RPBE on rescaled rev-vdW-DF2 geometries gives a subsurface Cl interstitial in CoSi(100) (Co/Si termination) (Cl coverage of 1.3 atoms/nm², most favorable site 2.15 to 4.3 Å beneath the surface) (remark: the same calculation in rev-vdW-DF2 missed its lab check on pure metals; metastable, as a structure with a displaced host atom lies over 1 eV lower) an energy relative to the Cl adatom of 9.64 eV.